H$_{3}$SI (R3m, rhombohedral); r2SCAN+D3(BJ) (remark: doubtful: it relaxed to a cell whose proportions differ from the given one's by over 8%); highest zone-centre vibration of the computed cell: 2212 cm⁻¹
Au$_{2}$BeSiSe$_{4}$ (I$\bar{4}$2m, tetragonal); DFT-r2SCAN; highest zone-centre vibration of the computed cell: 497.2 cm⁻¹
CsCl-type RuSc; DFT-PBEsol; highest zone-centre vibration of the computed cell: 248.7 cm⁻¹; Poisson's ratio (Hill average): 0.334; longitudinal speed of sound in a polycrystal: 5.562 km/s; transverse speed of sound in a polycrystal: 2.778 km/s; elastic Debye temperature: 368.9 K
CoRuYB$_{2}$ (I$\bar{4}$m2, tetragonal); SevenNet-l3i5 (machine-learned potential); highest zone-centre vibration of the computed cell: 573.8 cm⁻¹
AuAg$_{3}$Ca$_{4}$P$_{4}$ (Imm2, orthorhombic); DFT-r2SCAN; highest zone-centre vibration of the computed cell: 315.6 cm⁻¹; energy of mixing from CaAuP and CaAgP in the P63/mmc structure: 2.988 meV/atom
BaPtO3 (Cmcm); SevenNet-l3i5 (machine-learned potential); highest zone-centre vibration of the computed cell: 530.1 cm⁻¹
PtCoMg$_{2}$Sb$_{2}$ (P$\bar{4}$m2, tetragonal); PET-OMat-S (machine-learned potential); highest zone-centre vibration of the computed cell: 281.9 cm⁻¹; energy of mixing from MgCoSb and MgPtSb in the F-43m structure: -8.305 meV/atom
zircon-type yttrium orthovanadate; DFT-r2SCAN; highest zone-centre vibration of the computed cell: 914.2 cm⁻¹
ordered MgSe$_{1.5}$S$_{0.5}$ (Pm, monoclinic); DFT-PBEsol (remark: doubtful: it relaxed to a cell whose proportions differ from the given one's by over 8%); highest zone-centre vibration of the computed cell: 363.2 cm⁻¹; energy of mixing from MgSe2 and MgS2 in the R-3m structure: 12.92 meV/atom
Sn$_{6}$Se$_{2}$Te$_{3}$S (C2, monoclinic); DFT-r2SCAN (remark: doubtful: the cells may differ in a second way, such as a distortion that only some of them made, so their differences needn't come from the stated change); highest zone-centre vibration of the computed cell: 192.6 cm⁻¹
ordered Zr$_{1.5}$Ti$_{0.5}$N (Amm2, orthorhombic); PET-MAD-S 1.6 (machine-learned potential); highest zone-centre vibration of the computed cell: 543.0 cm⁻¹; energy of mixing from Zr2N and Ti2N in the Pnnm structure: 37.32 meV/atom
Ga$_{3}$AlGeSb$_{2}$Te (Cm, monoclinic); DFT-r2SCAN; highest zone-centre vibration of the computed cell: 349.4 cm⁻¹; energy of mixing from Ga4GeSb2Te and Al4GeSb2Te in the I-42m structure: 1.542 meV/atom